DFT results

SrLaO2I in Cmcm, orthorhombic / DFT-HSE06 / total magnetic moment per atom 0.00 μB per atom
Mg6IrGe2H6 in I4/mmm, tetragonal / DFT-r2SCAN / total magnetic moment per atom 0.00 μB per atom
NaPb in R-3m / r²SCAN+rVV10 / total magnetic moment per atom 0.00 μB per atom
caesium potassium antimonide in Fm-3m, cubic / r²SCAN+rVV10 / total magnetic moment per atom 0.00 μB per atom